{"formula": "hydroxylated m-ZrO2(-111) with 4.5 bridging OH/nm²", "case": "reaction Ru(tmm)(CO)3 → Ru(tmm)(CO)2* + CO (Ru(tmm)(CO)3 = tricarbonyl(trimethylenemethane)ruthenium) at a full inhibitor layer of 3-hexyne (bound by hexyne + H* → C6H11*; 3.0 per nm²), less one molecule per cell,, surface cell area 1.33 nm², p = 10 Pa", "xc": "transition-state theory on HSE06-D3(BJ)//r²SCAN+rVV10", "remark": "not checked against measurements; an unconfirmed saddle; the reference layer relaxed to a lower form; the separated products may be too high; with estimated vibrations", "log10 of the net rate per site in s⁻¹, ignoring competing reactions (150 °C)": -19.1, "log10 of the net rate per site in s⁻¹, ignoring competing reactions (250 °C)": -15.6, "log10 of the net rate per site in s⁻¹, ignoring competing reactions (350 °C)": -13.2}